Simulation summary

We ran r2SCAN on HSE06 geometries on interstitial Ta in α-Al2O3 (R-3c) (charge +2, spin 1/2, about Ci symmetry, nucleus: O with 4 Al at 1.88 to 2.20 Å and 1 Ta at 2.11 Å, 2.11 Å from the atom with the most spin, mean of 2 alike) (remark: this charge is never the stable one; in a test radical the isotropic part was over 25% off the all-electron value) and found that its isotropic ¹⁷O hyperfine coupling a is -3.83 MHz and its axial ¹⁷O hyperfine coupling b (A∥ = a + 2b) is -5.49 MHz. When a defect pair of a copper interstitial and a strontium-for-hafnium substitution in monoclinic HfO2 (charge 0, spin 1/2, about C1 symmetry, nucleus: O with 1 Cu at 1.91 Å, 2 Hf at 2.04 to 2.14 Å and 1 Sr at 2.36 Å, 1.91 Å from the atom with the most spin) is calculated with HSE06 hybrid DFT, the isotropic ¹⁷O hyperfine coupling a is -40.0 MHz, the axial ¹⁷O hyperfine coupling b (A∥ = a + 2b) is -15.9 MHz, the quadrupole coupling eQVzz/h of ¹⁷O is -4.28 MHz, the field-gradient asymmetry η is 0.59, the net spin on the atom (in its Voronoi cell) is 0.088 electrons and the net s spin on the atom (in its PAW sphere) is 0.005 electrons. When Os on Zr's site in monoclinic ZrO2 (P21/c) (charge +1, spin 3/2, about C1 symmetry, nucleus: O with 1 Os at 1.94 Å and 2 Zr at 2.12 to 2.13 Å, 1.94 Å from the atom with the most spin) is calculated with HSE06 hybrid DFT, the isotropic ¹⁷O hyperfine coupling a is -3.43 MHz, the axial ¹⁷O hyperfine coupling b (A∥ = a + 2b) is -3.82 MHz, the quadrupole coupling eQVzz/h of ¹⁷O is -4.11 MHz, the field-gradient asymmetry η is 0.39, the net spin on the atom (in its Voronoi cell) is 0.107 electrons and the net s spin on the atom (in its PAW sphere) is 0.002 electrons.